Computed values

| compound | case | method | remark | result |
|---|---|---|---|---|
| the reaction CH3CO* → CH2CO* + H* on Pt(111) | - | rev-vdW-DF2 | - | C-H bond length in the transition state (breaking bond) 1.47 angstrom; modulus of the imaginary harmonic frequency of the transition structure on a rigid slab 729 cm⁻¹; q_ads(TS), net Bader charge 0.10 e; zero-point energy correction to the forward activation energy -0.15 eV |
| reaction Ru(CH2CHCH2)2(cod)* + O* → Ru(cyclo[CCH2CH2CHCHCH2CH2CH])(CH2CHCH2)2* + OH* on Ru(0001) precovered with 7.5 O per nm² | 1.59 nm² cell, cod: 1,5-cyclooctadiene | rev-vdW-DF2 | the barrier may be too high, as the path starts above the reactants' lowest state | C-H bond length in the transition state (breaking bond) 1.41 angstrom; H–O distance in the transition state, forming bond 1.25 angstrom; modulus of the imaginary harmonic frequency of the transition structure on a rigid slab 1349 cm⁻¹; q_ads(TS), net Bader charge -0.48 e; zero-point energy correction to the forward activation energy -0.22 eV |